Computed values

| formula | symmetry | theory | remark | E$_f$ [eV atom⁻¹] | experiment |
|---|---|---|---|---|---|
| Mo$_2$CB | R$\bar{3}$m | LDA | - | -0.09 | - |
| SnK$_2$Se$_3$ | P$\bar{1}$ | PBE | doubtful: it includes the strain energy of another functional's geometry | -0.89 | - |
| InAgSr$_2$O$_4$ | P4/mmm | MS2 | doubtful: it includes the strain energy of another functional's geometry | -1.91 | - |
| Ag$_2$Na | Fd$\bar{3}$m | vdW-DF-cx | - | -0.04 | - |
| GaInTeSe | Ima2 | SevenNet-l3i5 (machine-learned potential) | - | -0.40 | - |
| MoHfS$_4$ | P$\bar{4}$m2 | PBEsol | - | -0.78 | - |
| Sr3CoRuO6 | C2/c | PBE+U | - | -2.40 | - |
| SnGeSe$_4$ | P$\bar{3}$m1 | MS2 | doubtful: it includes the strain energy of another functional's geometry | -0.26 | - |
| Mo$_3$WN$_4$ | Fdd2 | r2SCAN | - | -0.44 | - |
| SrGeCrNbO$_6$ | F$\bar{4}$3m | PBE | - | -2.19 | - |
| In$_2$PAs | C2 | PET-MAD-S 1.6 (machine-learned potential) | - | -0.37 | - |
| HfPtTe4 | P2/m | rev-vdW-DF2 | - | -0.48 | - |
| TiBi$_2$SrO$_6$ | R32 | BLYP | - | -2.03 | - |
| CuGaTe2 | I41/amd | r2SCAN | - | -0.09 | CuGaTe2 (I-42d): formation enthalpy -168.2 kJ/mol, or -0.4358 eV/atom |
| NbTa$_2$TiO$_8$ | Cmmm | optB88-vdW | doubtful: it includes the strain energy of another functional's geometry | -3.16 | - |
| VCoS$_4$ | Cmmm | MACE-MPA-0 (machine-learned potential) | - | -0.44 | - |
| Hg2CdSTe2 | Imm2 | PBEsol | - | -0.24 | - |
| GaAlNSb | R3m | rVV10 | - | -0.10 | - |
| Ga3Al3P2N4 | Cm | PBEsol | - | -0.75 | - |
| lead zirconium oxide | P4mm | PBEsol | - | -2.54 | - |
| AgSb$_2$Au | Cmmm | PBE | - | 0.24 | - |
| AuInZr2O6 | Pmm2 | PBEsol | - | -2.19 | - |
| V$_2$Ti$_2$HfN$_5$ | R3m | MACE-MPA-0 (machine-learned potential) | - | -1.46 | - |
| Mn4Ga6Al7Ge4 | F-43m | PBE | - | -0.08 | - |
| SnZrTe$_4$ | P$\bar{3}$m1 | PET-MAD-S 1.6 (machine-learned potential) | doubtful: it includes the strain energy of another functional's geometry | -0.60 | - |
| Ga$_4$Ni$_3$Pt | Cmmm | PBE | doubtful: it includes the strain energy of another functional's geometry | -0.37 | - |
| V$_2$HgS$_4$ | Fd$\bar{3}$m | PBEsol | - | -0.68 | - |
| Ag2FeSi2O6 | Fdd2 | PBE+U | - | -2.10 | - |
| Pt$_3$Fe$_3$TaSc | P$\bar{4}$m2 | PET-OMat-S (machine-learned potential) | - | -0.52 | - |
| FeBa$_2$TeO$_6$ | Fm$\bar{3}$m | PBEsol | - | -2.00 | - |
| lead zirconate titanate 50/50 | P4/mmm | r2SCAN | doubtful: it includes the strain energy of another functional's geometry | -2.62 | - |
| zinc-blende tin monocarbide | - | PET-MAD-S 1.6 (machine-learned potential) | - | 0.73 | - |